r²SCAN predicts that Sc$_2$PtSb [Amm2, #38] has an unscreened intraband plasma energy of 3.19 eV, a smallest principal value of unscreened ħω_p of 2.12 eV, a ħω of the lowest plasmon of 14.40 eV, a percentage of solar radiation absorbed by an opaque slab of 51 %, a visible transmittance T$_{vis}$ at a film thickness of 10 nm of 19 % and a spectral width of the hyperbolic regime of 0.22 eV.
r²SCAN gives FePd4Cu3 [P4/mmm] an unscreened intraband plasma energy of 4.95 eV, a smallest principal value of unscreened ħω_p of 4.57 eV, a plasmonic FOM (−Re ε/Im ε) at 633 nm of 0.66, a percentage of solar radiation absorbed by an opaque slab of 33 %, a visible transmittance T$_{vis}$ at a film thickness of 10 nm of 21 % and a spectral width of the hyperbolic regime of 0.00 eV.